First-principles data

* ferroelectric orthorhombic (Pca2_1) Hf0.5Zr0.5O2(111) sandwiched between short-circuited Rh(111) electrodes, 6 cation planes thick, ordered alloy, fcc Rh strained to fit the film, abrupt single-domain model, polarization counted from cubic fluorite, with 1/2 O removed and 1/2 N added for each outermost cation at its top interface: PBEsol on r²SCAN+rVV10 geometries (remark: not checked against measurements; such voltages were far off in lab checks, mostly with the wrong sign) built-in potential difference at zero D field (electron SBH, top minus bottom) -0.26 V